{"formula": "EuCu4P3", "sg": "P4/mmm", "xc": "r2SCAN", "field gradient Vzz (Eu) [×10²¹ V/m²]": 0.84, "field gradient's asymmetry (Eu)": 0.00, "quadrupole coupling size (Eu) [MHz]": 18.3, "highest NQR line (Eu) [MHz]": 5.49, "field gradient Vzz (Cu) [×10²¹ V/m²]": 1.17, "field gradient's asymmetry (Cu)": 0.52}
{"formula": "ThTiSi3", "sg": "P63/mmc", "xc": "r2SCAN", "calculated band gap [eV]": 0.0}
{"formula": "Zn3Al2Se6", "sg": "R3", "xc": "r2SCAN", "shear modulus [GPa]": 26.0, "Young's modulus [GPa]": 65.6, "Poisson ratio": 0.26, "density [g/cm³]": 4.56, "hydrostatic bulk modulus [GPa]": 46.0, "universal anisotropy index": 0.20}
{"formula": "SrSn2S3", "sg": "P2_1/c", "xc": "HSE06", "calculated band gap [eV]": 1.4}
{"formula": "ZrVMn4", "sg": "R3m", "xc": "r2SCAN", "interband ε2 (3 eV)": 16, "interband ε2 (5 eV)": 9.1}
{"formula": "La6FeBr10", "sg": "P4_1", "xc": "r2SCAN+rVV10", "electrons per atom (filled shells, Br 4p)": 5.3, "band centre from the valence band top (filled shells, Br 4p) [eV]": -4.85}
{"formula": "LiAgSc2Se4", "sg": "P2/m", "xc": "r2SCAN+SOC", "valence spin splitting [meV]": 0.00, "valence spin splitting coefficient α [eV Å]": 0.00, "conduction spin splitting [meV]": 0.00, "conduction spin splitting coefficient α [eV Å]": 0.00}
{"formula": "LaOSe", "sg": "Cmce", "xc": "r2SCAN", "electron density of states mass [m_e]": 4.9, "effective density of conduction states at 300 K [per cm³]": 2.7e+20, "distance to the next conduction band [eV]": 0.00, "hole mass [m_e]": 0.58, "hole density of states mass [m_e]": 1.4, "effective density of valence states at 300 K [per cm³]": 4.2e+19}